RbKLi$_{2}$Se$_{2}$ (rubidium potassium lithium selenide) [P4mm, No. 99], (110)-plane biaxial strain: -3% by LDA → energy relative to the unstrained structure 9.531 meV per atom, average in-plane normal stress (+ tensile, − compressive) -2.320 GPa
Na$_{2}$LiAg$_{3}$C$_{6}$ (sodium lithium silver carbide) [R32, No. 155], +2.25% [11$\bar{2}$0] uniaxial strain by PET-MAD-S 1.6 (machine-learned potential) → energy relative to the unstrained structure 0.301 meV per atom, uniaxial normal stress (compression negative) 0.290 GPa
Rb$_{2}$Ca$_{2}$SbBi [P4mm, No. 99], -1.5% [100] uniaxial strain by LDA → energy relative to the unstrained structure 0.974 meV per atom, uniaxial normal stress (compression negative) -0.502 GPa
Zn$_{4}$MgSe$_{3}$Te$_{2}$ [R3m, No. 160], (0001)-plane biaxial strain: +1% by LDA → energy relative to the unstrained structure 1.752 meV per atom, average in-plane normal stress (+ tensile, − compressive) 1.105 GPa
Al$_{2}$Ga$_{5}$SbAs$_{6}$ [R3m, No. 160], +1% [11$\bar{2}$0] uniaxial strain by MACE-MPA-0 (machine-learned potential) → energy relative to the unstrained structure 0.614 meV per atom, uniaxial normal stress (compression negative) 0.806 GPa
rutile SnO$_{2}$ [P4$_{2}$/mnm, No. 136], -1% [001] uniaxial strain by MACE-MPA-0 (machine-learned potential) → energy relative to the unstrained structure 1.038 meV per atom, uniaxial normal stress (compression negative) -2.669 GPa
ZrSi$_{2}$CGe$_{2}$ [Imm2, No. 44], +3% biaxial strain parallel to (100), zero out-of-plane strain by GGA-PBEsol (remark: doubtful) → energy relative to the unstrained structure 25.45 meV per atom
CdCN$_{2}$ [R$\bar{3}$m, No. 166], +1.5% [11$\bar{2}$0] uniaxial strain by r2SCAN+rVV10 → energy relative to the unstrained structure 0.753 meV per atom, uniaxial normal stress (compression negative) 1.229 GPa
Mg$_{3}$Te$_{2}$S [Cc, No. 9], (001)-plane biaxial strain: +0.75% by PET-MAD-S 1.6 (machine-learned potential) → energy relative to the unstrained structure 0.797 meV per atom, average in-plane normal stress (+ tensile, − compressive) 0.582 GPa
B1 PbS, (111)-plane biaxial strain: +1% by LDA → energy relative to the unstrained structure 1.102 meV per atom, average in-plane normal stress (+ tensile, − compressive) 0.785 GPa
K3Zn2F7 [I4/mmm], +1.6% biaxial strain in the (100) plane by optB88-vdW → energy relative to the unstrained structure 2.865 meV per atom, average in-plane normal stress (+ tensile, − compressive) 1.759 GPa
NaBiHf$_{2}$O$_{6}$ (sodium bismuth hafnium oxide) [Imm2, No. 44], [001] axis strained by +2%, remaining dimensions unchanged by MACE-MPA-0 (machine-learned potential) → energy relative to the unstrained structure 3.438 meV per atom, uniaxial normal stress (compression negative) 3.923 GPa
Zn$_{2}$MgSeTe$_{2}$ [Imm2, No. 44], [100]–[010] shear strain: +2.25% by r2SCAN+D3(BJ)-ATM+SOC → energy relative to the unstrained structure 0.574 meV per atom, tangential stress 0.295 GPa
rhombohedral perovskite NbKO$_{3}$, [11$\bar{2}$0] axis strained by +4.5%, remaining dimensions unchanged by PET-MAD-S 1.6 (machine-learned potential) → energy relative to the unstrained structure 14.32 meV per atom, uniaxial normal stress (compression negative) 7.239 GPa
ZnCdSeTe [Pmm2, No. 25], +3% biaxial strain parallel to (001), zero out-of-plane strain by PET-MAD-S 1.6 (machine-learned potential) → energy relative to the unstrained structure 14.95 meV per atom, average in-plane normal stress (+ tensile, − compressive) 2.636 GPa
intermetallic HfAg$_{5}$ [P4/mmm, No. 123], (001)-plane biaxial strain: +2% by r²SCAN (remark: doubtful) → energy relative to the unstrained structure 3.413 meV per atom
α-B, +2.25% [11$\bar{2}$0] uniaxial strain by r²SCAN → energy relative to the unstrained structure 4.408 meV per atom, uniaxial normal stress (compression negative) 8.243 GPa
Sc$_{2}$TeS [R3m, No. 160], (11$\bar{2}$0)-plane biaxial strain: -2% by HSE → energy relative to the unstrained structure 10.05 meV per atom, average in-plane normal stress (+ tensile, − compressive) -3.929 GPa
Al2Te5 [Cmc21], +2% biaxial strain in the (001) plane by LDA → energy relative to the unstrained structure 4.281 meV per atom, average in-plane normal stress (+ tensile, − compressive) 1.060 GPa
Zn$_{2}$La$_{2}$PSbO$_{2}$ [P4mm, No. 99], -1.5% [100] uniaxial strain by PET-OMAD-S (machine-learned potential) → energy relative to the unstrained structure 1.734 meV per atom, uniaxial normal stress (compression negative) -1.849 GPa
Sn$_{4}$SiGe$_{3}$ [Cm, No. 8], +1% [001] uniaxial strain by GFN1-xTB (tight binding) → energy relative to the unstrained structure -14.56 meV per atom, uniaxial normal stress (compression negative) 0.399 GPa
BeZnTe$_{2}$ (beryllium zinc telluride) [R3m, No. 160], +2.4% biaxial strain parallel to (0001), zero out-of-plane strain by r²SCAN → energy relative to the unstrained structure 11.31 meV per atom, average in-plane normal stress (+ tensile, − compressive) 2.864 GPa
CdGa2O4 [P-42m], +2.4% biaxial strain in the (001) plane by r2SCAN+D4 → energy relative to the unstrained structure 7.261 meV per atom, average in-plane normal stress (+ tensile, − compressive) 3.387 GPa
AgLi$_{2}$LaP$_{2}$ (silver lithium lanthanum phosphide) [P$\bar{3}$m1, No. 164], [0001] axis strained by +3%, remaining dimensions unchanged by GGA-PBEsol → energy relative to the unstrained structure 6.432 meV per atom, uniaxial normal stress (compression negative) 3.835 GPa
NaLi$_{2}$AgI$_{4}$ (sodium lithium silver iodide) [I$\bar{4}$2m, No. 121], -1.5% [110] uniaxial strain by optB88-vdW → energy relative to the unstrained structure 0.011 meV per atom, uniaxial normal stress (compression negative) -0.124 GPa
Li2TlAsI6 [R-3], -1% uniaxial strain along [0001] by optB88-vdW → energy relative to the unstrained structure 0.109 meV per atom, uniaxial normal stress (compression negative) -0.106 GPa
ZnSiN$_{2}$ [I$\bar{4}$2d, No. 122], (110)-plane biaxial strain: +1% by GGA-PBEsol → energy relative to the unstrained structure 2.761 meV per atom, average in-plane normal stress (+ tensile, − compressive) 4.290 GPa
TaPtGa [F-43m], +2% uniaxial strain along [110], other dimensions held by r²SCAN → energy relative to the unstrained structure 6.800 meV per atom, uniaxial normal stress (compression negative) 6.015 GPa
AlSiP [P3m1, No. 156], -4.5% biaxial strain parallel to (0001), zero out-of-plane strain by r²SCAN → energy relative to the unstrained structure 65.37 meV per atom, average in-plane normal stress (+ tensile, − compressive) -12.41 GPa
SrNiAuCd [R3m], +4.5% biaxial strain in the (11-20) plane by HISS (remark: doubtful) → energy relative to the unstrained structure 20.21 meV per atom
moganite (SiO$_{2}$) [C2/c, No. 15], +3% biaxial strain parallel to (100), zero out-of-plane strain by BKS (force field) (remark: doubtful) → energy relative to the unstrained structure 10.87 meV per atom, average in-plane normal stress (+ tensile, − compressive) 4.463 GPa
La$_{2}$SrS$_{2}$F$_{4}$ [I4/mmm, No. 139], (001)-plane biaxial strain: +0.5% by r²SCAN → energy relative to the unstrained structure 0.434 meV per atom, average in-plane normal stress (+ tensile, − compressive) 0.757 GPa